pristine Mo(110), surface Mo atom (bonded to 10 Mo, and to Cl and Mo of the adsorbate; 0.1 Å above the adsorbate-free surface's top heavy atom; one of 2 alike) beside the adsorbed product of the step MoOCl4 → MoOCl3* + Cl*, coverage 0.89 per nm²; r²SCAN ΔSCF on r²SCAN+rVV10 geometries (remark: its lab check passed, but had no case like this; the product may have lower forms); Mo 3d5/2 XPS peak position on a Fermi-referenced binding-energy scale calibrated with one measured line 227.78 eV; molybdenum 3d5/2 core-electron binding energy shift (ΔCEBE) from the same level in the substrate -0.12 eV; initial-state term of ΔEB(Mo 3d5/2) relative to the substrate line -0.08 eV; final-state contribution to the Mo 3d5/2 core-level shift relative to the substrate peak -0.04 eV